Calculated properties

When diene decoordination Ru(dmbd)(CO)₃* → Ru(CO)₃* + dmbd* on NH-covered Ru(0001) (7.5 nm⁻²) (1.59 nm² cell, dmbd: 2,3-dimethylbutadiene) is calculated with r2SCAN+rVV10//rev-vdW-DF2 (remark: the same calculation in rev-vdW-DF2 missed its lab check on clean surfaces' barriers; the layer has a lower arrangement that the search missed; a lower path may have been missed; only an estimate, as no saddle converged), the E_a,app (from the gas-phase reactant) is -2.18 eV. We ran r2SCAN+rVV10//rev-vdW-DF2 on MoCl₄* → MoCl₃* + Cl* on Mo(321) already carrying 16.2 × 10¹⁴ B adatoms/cm² (supercell area of 1.11 nm²) (remark: the same calculation in rev-vdW-DF2 missed its lab check on clean surfaces' barriers; the search may have missed a lower arrangement of the layer) and found that its E_a,app (from the gas-phase reactant) is -3.46 eV and its E_TS(covered) − E_TS(clean), both relative to the gas phase is 2.70 eV. When the reaction HCOOH* → CHOH* + O* on Rh(211) precovered with 1.7 (EtCp) per nm² (1.78 nm² cell) is calculated with optB88-vdW//rev-vdW-DF2 (remark: the same calculation in rev-vdW-DF2 missed its lab check on clean surfaces' barriers; any barrier to entering the layer is left out), the E_a,app (from the gas-phase reactant) is -0.22 eV.